Simulation summary

Within r²SCAN, a Ga atom (bonded to 5 O at 1.88 to 1.97 Å) in In-Ga-O in the amorphous phase (In:Ga at. ratio 1:5) (quenched sample no. 5, free of defects) (remark: such values missed their lab check; a learned potential made the glass) is found to have a ⁷¹Ga QCC (C_Q) of 16.8 MHz and a ηQ of 0.14.
A Ga atom (bonded to 4 O; 3.40 Å from the defect) at an O vacancy with one H 2.9 Å away (charge -1; as H on metal; the missing O was bonded to 3 Ga; the metals nearest to the vacant site are Ga at 1.6 Å, Ga at 1.6 Å, Ga at 2.1 Å, Ga at 3.4 Å and Ga at 3.4 Å) in Ga-Zn-O in the amorphous phase (Ga:Zn at. ratio 5:1) was studied in r²SCAN (remark: such values missed their lab check; a learned potential made the glass; metals trap two of the electrons), where its ⁷¹Ga QCC (C_Q) equals 15.4 MHz and its ηQ equals 0.65.